When the (11-22) face of hexagonal HHoSe (P-6m2, No. 187) (terminated by half a layer of HHoSe, with HHoSe beneath, from the bulk band edges) is calculated with HSE06 (remark: 4f levels left out), the ionization potential is 4.7 eV.
We ran r²SCAN+rVV10 on the (001) face of tetragonal Ag2BeSiTe4 (I-4, No. 82) (terminated by half a layer of AgBe, with 2 Te beneath, from the bulk band edges) and found that its ionization potential is 5.5 eV.
We ran r2SCAN on the (110) face of monoclinic MoO6Y2 (terminated by half a layer of O, with O, O, Mo, 2 O, Y, half a layer of O and Y beneath, from the bulk band edges) and found that its ionization potential is 8.1 eV.
We ran r2SCAN on the (103) face of tetragonal SCBO (I-42m, No. 121) (O-terminated, with Cu beneath, from the bulk band edges) and found that its ionization potential is 4.6 eV.
We ran r2SCAN on the (11-20) face of rhombohedral Cu3SeTe3V (R3m, No. 160) (terminated by half a layer of Cu2Te2, with CuVTeSe beneath, from the bulk band edges) and found that its ionization potential is 4.4 eV.
When the (101) surface of Ba3In2P4 (C2/c) (ending in In over P, from the bulk band edges) is calculated with HSE06, the ionization potential is 3.8 eV.
When the (001) face of monoclinic Ag2F5Zn (Cc, No. 9) (F-terminated, with Ag beneath, from the bulk band edges) is calculated with r2SCAN, the ionization potential is 7.3 eV.
We ran HSE06 on the (107) face of tetragonal O5Pr2S2Ti2 (I4/mmm, No. 139) (S-terminated, with PrO, Ti, S, O, O, O, PrO and Ti beneath, from the bulk band edges) (remark: 4f levels left out) and found that its ionization potential is 7.1 eV.
When the (100) face of cubic RhScZn4 (F-43m, No. 216) (terminated by 2 Zn, with Sc beneath, from the bulk band edges) is calculated with HSE06, the ionization potential is 4.3 eV.
We ran HSE06 on the (110) surface of BeGeN2 (Pna21) (ending in GeN over GeN and BeN, from the bulk band edges) and found that its ionization potential is 6.9 eV.
When the (010) face of monoclinic CdCu2SSnTe3 (Cm, No. 8) (CdSnTeS-terminated, with Cu beneath, from the bulk band edges) is calculated with r²SCAN+rVV10, the ionization potential is 5.0 eV.
When the (101) face of tetragonal AlGaO6Te (P42nm, No. 102) (O-terminated, with Ga, O, O and Te beneath, from the bulk band edges) is calculated with HSE06, the ionization potential is 8.2 eV.